DFT results

An O atom (bonded to 2 Ga and 1 Zn; 3.55 Å from the defect) at an O vacancy (charge 0; the missing O was bonded to 1 In and 2 Ga; nearest metals Ga at 1.6 Å, Ga at 1.6 Å, In at 2.7 Å, Ga at 3.2 Å and Zn at 3.3 Å) in amorphous In-Ga-Zn oxide (In:Ga:Zn = 2:1:2) was studied in r2SCAN meta-GGA (remark: not checked against measurements; a learned potential made the glass; with the core hole its sign may differ), where its O 1s binding energy shift without final-state effects, relative to the O average in the defect-free film equals -0.20 eV and its O 1s BE shift (initial state only, same atom, defective minus pristine) equals 0.15 eV.

Within r2SCAN meta-GGA, an O atom (bonded to 3 In at 2.03 to 2.11 Å) in amorphous In2O3 (quenched, defect-free, sample ID 4) (remark: such values missed their lab check; a learned potential made the glass) is found to have a C_Q(¹⁷O) of 2.95 MHz and an EFG asymmetry parameter η of 0.78.

An O atom (bonded to 2 Ga and 1 Zn; 2.31 Å from the defect) at interstitial H (charge +1; as a hydroxyl; nearest metals In at 2.5 Å, Zn at 2.5 Å, Zn at 2.7 Å, Zn at 2.7 Å and In at 2.7 Å) in a-InGaZnO4 cooled at a rate of 270 × 10¹² K/s was studied in r2SCAN meta-GGA (remark: not checked against measurements; a learned potential made the glass; without the cell's charged background, about 0.2 eV higher per unit of positive charge; with the core hole its sign may differ), where its O 1s binding energy shift without final-state effects, relative to the O average in the defect-free film equals -0.08 eV and its O 1s BE shift (initial state only, same atom, defective minus pristine) equals 0.16 eV.

Within RPA@PBEsol//r2SCAN+rVV10, HF on a Si(100)-(2×1) slab whose dimer atoms each carry one Cl (molecular adsorption, coverage 0.85 nm⁻²) (remark: not checked against measurements) is found to have a ΔE_ads (negative means binding) of -0.10 eV.